- hydroxylated (-111) surface of monoclinic HfO2 (2.3 terminal OH/nm², 2.3 bridging OH/nm², 2.3 H2O/nm²), Mo atom (bonded to 2 O and 2 Cl, and to 2 O of the surface) of intact adsorbed MoO2Cl2, adsorbate coverage of 0.76 per nm²: r2SCAN ΔSCF on r2SCAN+rVV10 geometries (remark: its lab check passed, but had no case like this; its calibration, in a metal, may not carry over; a bond of the surface opens; less sure, as electrons probably drifted into a level that the hole pulls down; functionals disagree widely; less sure for a transition metal in a compound) binding energy Eb of the molybdenum 3d5/2 level with respect to the vacuum level of the surface without adsorbates (calibrated to one measured line) 237.54 eV
- N2O* → NO* + N* on Pt(111): RPBE//rev-vdW-DF2 (remark: an earlier saddle may be higher; the reactant is unbound in this method, so this means little) Ea from the adsorbed reactant 0.62 eV
- low-cristobalite SiO2(101) with 4.9 single silanol groups per square nanometre, reaction O-Co(C5H5)* + iPrOH → O-Co(OiPr)* + CpH (co-reactant's ligand exchange; following O-H* + CoCp2 → O-Co(C5H5)* + CpH; the grafted Co is bonded to one O and one OH of the surface), 1.63 nm² slab cell: r2SCAN+rVV10 (remark: not checked against measurements; the reference surface isn't in its lowest form; the reference surface relaxed to a lower form) ΔE_ads before reaction (negative if bound) -1.02 eV
- Mn-substituted Mo(111) (one host atom replaced in the top layer): rev-vdW-DF2 height of Mn relative to the top atomic plane of the clean surface -0.03 Å, off-centre displacement of the manganese atom 0.03 Å, nearest-neighbor Mn–Mo distance 2.43 Å, Mn Bader charge 0.04 e, change in the slab's magnetic moment 2.5 μB, max. host atom displacement 0.03 Å